First-principles data

formula, symmetry, case, method, remark, result
Al2BIn3Sb6, #25, -, PET-MAD-S 1.6 (machine-learned potential), -, formation enthalpy -0.05 eV atom⁻¹
Al2BiLaO6, #123, -, SCAN, -, theoretical energy gap 3.33 eV
Co3Cu5, #123, -, EAM (force field), -, mean atomic volume 11.6 Å3/atom
Co2GeMn, #225, +2% biaxial strain parallel to (111), PBEsol, -, mean atomic volume 11.6 Å3/atom
C2Hf3NbSi2, #164, "P-3m1 chemical order, 17% hetero-pairs", PBEsol, -, spectral reflectance at 589 nm 46.65 %; refractive index at 589 nm 3.268; optical constant k at λ = 589 nm 2.507; refractive index at 193 nm 2.000; optical constant k at λ = 193 nm 2.247
Mo2CrNbN4, P-3m1, -, HSE06, -, theoretical energy gap 0.00 eV
Ca2Rh, #139, -, HSE06, without LO-TO splitting, ω_max(Γ) 226 cm^-1
coesite (O2Si), -, uniaxial strain ∥ [001]: -2.4%, non-SCC DFTB (tight binding), -, energy difference ΔE with respect to the unstrained lattice 2.203 meV/atom; uniaxial normal stress (compression negative) -2.618 GPa
CdI2-type Te2V, -, -3% biaxial strain parallel to (0001), r²SCAN+rVV10, doubtful, "energy difference ΔE with respect to the unstrained lattice 8.791 meV/atom; average in-plane normal stress (+ tensile, − compressive) -2.138 GPa"
PtS3Se3Sn2, #156, -, r²SCAN+rVV10, -, theoretical energy gap 0.56 eV
Al4CoIr2Ni, #123, -, r2SCAN, -, mean atomic volume 12.5 Å3/atom
S4Sn2Te2Zr, #164, uniaxial strain ∥ [11-20]: -2.25%, HSE06, -, theoretical energy gap 0.00 eV
Ga2In2N7Sc3, #107, -, MACE-MPA-0 (machine-learned potential), -, formation enthalpy -0.71 eV atom⁻¹
Nb3SnC, Cmcm, +3% biaxial strain in the (100) plane, r2SCAN, -, "average in-plane normal stress (+ tensile, − compressive) 5.204 GPa"
CuMnS2, #166, -, r2SCAN, doubtful: it relaxed to a cell whose proportions differ from the given one's by over 8%, electronic DOS in a window of about ±0.2 eV centered on the Fermi energy 0.372 states/eV per atom; mean Fermi velocity ⟨vF⟩ 2.906 10⁵ m/s; spin polarisation in the vicinity of the Fermi level 99.99 %; maximum local spin moment 3.967 μB
TaV5, #189, -, PET-OMAD-S (machine-learned potential), -, mean atomic volume 14.2 Å3/atom